DFT results

At the vdW-DF-C09 level, monoclinic Br1 Cl3 Cs1 I2 Rb1 Sn1 (space group C2, #5) shows a conduction-band effective mass of 0.42 m_e.
At the AM05 level, rhombohedral N8 Sn5 Zr1 (space group R3̄m, #166) shows a conduction-band effective mass of 0.13 m_e.
According to r²SCAN, Na2CdSnS3Se (space group Cm) has a conduction-band effective mass of 0.26 m_e.
At the r2SCAN+rVV10 level, CsKSb2O4 (space group C2) shows a conduction-band effective mass of 0.78 m_e.
According to r2SCAN+D4, monoclinic Cs2 F6 Fr1 I3 (space group C2/m, #12) has a conduction-band effective mass of 0.97 m_e.
At the PBEsol level, tetragonal Li2 Mg1 Sb2 Zn1 (space group P4̄m2, #115) (remark: doubtful) shows a conduction-band effective mass of 0.10 m_e.
At the PBEsol level, orthorhombic Hg1 Na2 S2 Se2 Si1 (space group Fmm2, #42) shows a conduction-band effective mass of 0.20 m_e.
At the r²SCAN level, tetragonal Ag2 Ga1 Se4 Y1 (space group I4̄, #82) shows a conduction-band effective mass of 0.24 m_e.